With PBE+D3(BJ), we obtain for TeSe5 [P1] an E − E(C2 order, 33% unlike pairs) of -7.217 meV atom⁻¹.